Simulation summary

Mg₃SeTe₂ (Imm2), point defect Li_Mg (next to 1 Se and 3 Te), 1/15 substitution
functional: PET-OMat-S+D3(BJ) (machine-learned potential)
substitution energy: 0.42 eV

Sn2Si3 (C2/m), In substituting for Sn (next to 3 Si and 1 Sn), 25% In
functional: r2SCAN meta-GGA
lattice constant a: 21.57 Å
lattice constant b: 4.063 Å
lattice constant c: 6.009 Å
mean distance from the doped site to its 4 nearest neighbours: 2.665 Å
change in volume per atom: -0.132 %

Cd₂PI (R3m)
functional: GGA-PBEsol
lattice constant a: 4.350 Å
lattice constant c: 22.66 Å
density: 5.134 g/cm³
mean distance to the nearest neighbour: 2.590 Å
shortest distance between two atoms: 2.441 Å

TiPdGe (P-62m), (10-10) slab, thickness t = 3.8 Å
functional: GGA-PBEsol
density of states within about 0.2 eV of the Fermi level: 1.309 states/eV per atom